Within PBE0-D3(BJ)//ωB97X-D3(BJ), the gas-phase abstraction Ru(EtCp)2 + H → Ru(cyclo[C(CH2CH2)CHCHCHCH])(EtCp) + H2 (remark: the same calculation in ωB97M-V missed its lab check on transition metals' reaction enthalpies) is found to have an enthalpy of reaction at 298 K of -8.0 kJ mol⁻¹.